DFT results

We ran rev-vdW-DF2 on the band of the O-H stretch of OH bonded to Si (3 modes per cell) at the reacting site before the step O-H* + HfBr4 → O-HfBr3* + HBr on low-cristobalite SiO₂(101) (single-silanol coverage: 4.9 nm⁻²) (A_cell = 1.6 nm²) (remark: not checked against measurements) and found that its IIR per cell (E ⊥ surface) is 8.3 km/mol.
When the band of the antisymmetric Si-N stretch of NH bonded to two Si (mixed with the bend of NH bonded to two Si; motion of the slab's own bonds; 9 modes per cell) on β-Si3N4(0001) with 6.0 F and 6.0 NH per nm² (A_cell = 1.5 nm²) is calculated with rev-vdW-DF2 (remark: not checked against measurements), the IIR per cell (E ⊥ surface) is 15 km/mol.
We ran r2SCAN+rVV10 on the band of the Si-H stretch of SiH bonded to two Si and Sn (one mode per cell) at the reacting site after the step SiH4(g) → SiH3* + H* (at the two atoms of one dimer (bare Si and bare Sn)) on clean (2 × 1) Si(001) surface (A_cell = 2.4 nm²) (remark: not checked against measurements; this method's intensities are noisy on Si and Ge, and weak ones by twofold or more; the product may have lower forms) and found that its IIR per cell (E ⊥ surface) is 8.2 km/mol.